Within r2SCAN, AlLaPt2Si (P4/nmm) is found to have an electric field gradient (EFG) V_zz at lanthanum nuclei of 7.67 ×10²¹ V/m², a η_Q(La) of 0.00, a La quadrupolar coupling magnitude of 38.2 MHz, a highest ν_NQR(La) of 8.19 MHz, an electric field gradient (EFG) V_zz at aluminum nuclei of -0.37 ×10²¹ V/m² and a η_Q(Al) of 0.00. Within r2SCAN, Fe2Mg (P6_3/mmc) is found to have an electric field gradient (EFG) V_zz at magnesium nuclei of 0.02 ×10²¹ V/m². Within r²SCAN+rVV10, GeLa3Te2 (Immm) is found to have an electric field gradient (EFG) V_zz at germanium nuclei of 3.64 ×10²¹ V/m², a η_Q(Ge) of 0.60, a Ge quadrupolar coupling magnitude of 17.2 MHz, a highest ν_NQR(Ge) of 2.79 MHz, an electric field gradient (EFG) V_zz at tellurium nuclei of -3.61 ×10²¹ V/m² and a η_Q(Te) of 0.10. elpasolite F6InK2Na was studied in r2SCAN, where its electric field gradient (EFG) V_zz at potassium nuclei equals 0.00 ×10²¹ V/m², its electric field gradient (EFG) V_zz at sodium nuclei equals 0.00 ×10²¹ V/m², its electric field gradient (EFG) V_zz at indium nuclei equals 0.00 ×10²¹ V/m², its electric field gradient (EFG) V_zz at fluorine nuclei equals 6.29 ×10²¹ V/m² and its η_Q(F) equals 0.00. Within r2SCAN, BaSiTeO6 (P312) is found to have an electric field gradient (EFG) V_zz at tellurium nuclei of 2.93 ×10²¹ V/m², a η_Q(Te) of 0.00, an electric field gradient (EFG) V_zz at oxygen nuclei of 10.1 ×10²¹ V/m², a η_Q(O) of 0.62, an O quadrupolar coupling magnitude of 6.26 MHz and a highest ν_NQR(O) of 1.76 MHz. Within r²SCAN+rVV10, CdCsI6Y (P312) is found to have an electric field gradient (EFG) V_zz at cesium nuclei of -3.97 ×10²¹ V/m², a η_Q(Cs) of 0.00, a Cs quadrupolar coupling magnitude of 0.329 MHz, a highest ν_NQR(Cs) of 0.071 MHz, an electric field gradient (EFG) V_zz at yttrium nuclei of -0.187 ×10²¹ V/m² and a η_Q(Y) of 0.00. Within r2SCAN, AsCoNi (Pnma) is found to have an electric field gradient (EFG) V_zz at cobalt nuclei of -0.86 ×10²¹ V/m², a η_Q(Co) of 0.87, a Co quadrupolar coupling magnitude of 8.78 MHz, a highest ν_NQR(Co) of 1.73 MHz, an electric field gradient (EFG) V_zz at nickel nuclei of -2.50 ×10²¹ V/m² and a η_Q(Ni) of 0.67. Within r²SCAN+rVV10, Ba6NSe2I3 (C2/m) is found to have an electric field gradient (EFG) V_zz at nitrogen nuclei of 0.72 ×10²¹ V/m², a η_Q(N) of 0.33, a N quadrupolar coupling magnitude of 0.357 MHz, a highest ν_NQR(N) of 0.297 MHz, an electric field gradient (EFG) V_zz at selenium nuclei of 0.90 ×10²¹ V/m² and a η_Q(Se) of 0.13. Ca2Ge3Ir4Sc (P-4m2) was studied in r2SCAN, where its electric field gradient (EFG) V_zz at calcium nuclei equals 0.79 ×10²¹ V/m², its η_Q(Ca) equals 0.19, its Ca quadrupolar coupling magnitude equals 0.775 MHz, its highest ν_NQR(Ca) equals 0.165 MHz, its electric field gradient (EFG) V_zz at scandium nuclei equals 1.01 ×10²¹ V/m² and its η_Q(Sc) equals 0.00. Mn5Rh6Sn (Immm) was studied in r2SCAN, where its electric field gradient (EFG) V_zz at tin nuclei equals -0.98 ×10²¹ V/m² and its η_Q(Sn) equals 0.36. Within r2SCAN, Fe3Pd12Zn (P4/mmm) is found to have an electric field gradient (EFG) V_zz at zinc nuclei of 0.39 ×10²¹ V/m², a η_Q(Zn) of 0.00, a Zn quadrupolar coupling magnitude of 1.16 MHz and a highest ν_NQR(Zn) of 0.349 MHz. Within r²SCAN+rVV10, AsHgSb (R3m) is found to have an electric field gradient (EFG) V_zz at antimony nuclei of -11.4 ×10²¹ V/m², a η_Q(Sb) of 0.00, a Sb quadrupolar coupling magnitude of 150 MHz, a highest ν_NQR(Sb) of 45.0 MHz, an electric field gradient (EFG) V_zz at arsenic nuclei of -2.12 ×10²¹ V/m² and a η_Q(As) of 0.00. In3Se6Y (P2_1/m) was studied in r²SCAN+rVV10, where its electric field gradient (EFG) V_zz at yttrium nuclei equals 2.39 ×10²¹ V/m² and its η_Q(Y) equals 0.24. Within r²SCAN+rVV10, As4Ba4Hf (P4_2/nmc) is found to have an electric field gradient (EFG) V_zz at barium nuclei of -3.81 ×10²¹ V/m², a η_Q(Ba) of 0.95, a Ba quadrupolar coupling magnitude of 21.7 MHz, a highest ν_NQR(Ba) of 12.4 MHz, an electric field gradient (EFG) V_zz at hafnium nuclei of 3.42 ×10²¹ V/m² and a η_Q(Hf) of 0.00. Au4GaGe (P2/m) was studied in r2SCAN, where its electric field gradient (EFG) V_zz at gallium nuclei equals -9.05 ×10²¹ V/m², its η_Q(Ga) equals 0.40, its Ga quadrupolar coupling magnitude equals 37.4 MHz, its highest ν_NQR(Ga) equals 19.2 MHz, its electric field gradient (EFG) V_zz at germanium nuclei equals -9.89 ×10²¹ V/m² and its η_Q(Ge) equals 0.41. Within r2SCAN, B3HfTi (Cmcm) is found to have an electric field gradient (EFG) V_zz at hafnium nuclei of 8.97 ×10²¹ V/m², a η_Q(Hf) of 0.54, a Hf quadrupolar coupling magnitude of 731 MHz, a highest ν_NQR(Hf) of 152 MHz, an electric field gradient (EFG) V_zz at titanium nuclei of 2.47 ×10²¹ V/m² and a η_Q(Ti) of 0.33. FOY (Fddd) was studied in r2SCAN, where its electric field gradient (EFG) V_zz at fluorine nuclei equals 3.08 ×10²¹ V/m² and its η_Q(F) equals 0.44. AsHf4N2Sn (P-6m2) was studied in r2SCAN, where its electric field gradient (EFG) V_zz at tin nuclei equals -22.7 ×10²¹ V/m², its η_Q(Sn) equals 0.00, its electric field gradient (EFG) V_zz at arsenic nuclei equals 1.55 ×10²¹ V/m², its η_Q(As) equals 0.00, its As quadrupolar coupling magnitude equals 11.6 MHz and its highest ν_NQR(As) equals 5.82 MHz. BaO3Sn (P2_1/c) was studied in r2SCAN, where its electric field gradient (EFG) V_zz at barium nuclei equals 8.35 ×10²¹ V/m², its η_Q(Ba) equals 0.91, its Ba quadrupolar coupling magnitude equals 47.7 MHz, its highest ν_NQR(Ba) equals 26.9 MHz, its electric field gradient (EFG) V_zz at tin nuclei equals -15.5 ×10²¹ V/m² and its η_Q(Sn) equals 0.91. InRu5V4 (P4/mmm) was studied in r2SCAN, where its electric field gradient (EFG) V_zz at indium nuclei equals -6.71 ×10²¹ V/m², its η_Q(In) equals 0.00, its In quadrupolar coupling magnitude equals 125 MHz and its highest ν_NQR(In) equals 20.9 MHz. Within r²SCAN+U, MgNiO2 (I4_1/amd) is found to have an electric field gradient (EFG) V_zz at magnesium nuclei of 0.069 ×10²¹ V/m², a η_Q(Mg) of 0.00, a Mg quadrupolar coupling magnitude of 0.333 MHz, a highest ν_NQR(Mg) of 0.100 MHz, an electric field gradient (EFG) V_zz at nickel nuclei of -0.21 ×10²¹ V/m² and a η_Q(Ni) of 0.03. Within r²SCAN+rVV10, Pb2HgO2Cl2 (C2/m) is found to have an electric field gradient (EFG) V_zz at chlorine nuclei of 1.53 ×10²¹ V/m², a η_Q(Cl) of 0.27, a Cl quadrupolar coupling magnitude of 3.02 MHz and a highest ν_NQR(Cl) of 1.53 MHz. Ga3La2NiPd4 (P-4m2) was studied in r2SCAN, where its electric field gradient (EFG) V_zz at lanthanum nuclei equals -2.23 ×10²¹ V/m², its η_Q(La) equals 0.85, its La quadrupolar coupling magnitude equals 11.1 MHz, its highest ν_NQR(La) equals 2.20 MHz, its electric field gradient (EFG) V_zz at nickel nuclei equals -0.80 ×10²¹ V/m² and its η_Q(Ni) equals 0.00. Ac2BaN5Np (Immm) was studied in r2SCAN, where its electric field gradient (EFG) V_zz at barium nuclei equals 15.7 ×10²¹ V/m², its η_Q(Ba) equals 0.17, its Ba quadrupolar coupling magnitude equals 89.4 MHz, its highest ν_NQR(Ba) equals 44.9 MHz, its electric field gradient (EFG) V_zz at actinium nuclei equals -22.9 ×10²¹ V/m² and its η_Q(Ac) equals 0.97.